We ran SCAN on YAuO2 (P63/mmc) (remark: doubtful) and found that its hole conductivity effective mass (directional harmonic mean) is 0.744 m_e.

We ran GGA-PBEsol on FeCo3Si2 (C2/m) (at 5 GPa) and found that its calculated energy band gap is 0.00 eV.

When AlB2-type yttrium disilicide is calculated with r2SCAN-L, the average DOS within approximately ±0.2 eV of the Fermi level is 0.581 states/eV per atom and the average Fermi velocity is 7.005 10⁵ m/s.

When CdAl2O4 (Imma) (+1.5% biaxial strain in the (001) plane) is calculated with HSE06 hybrid DFT, the electron effective mass m* is 0.31 m_e.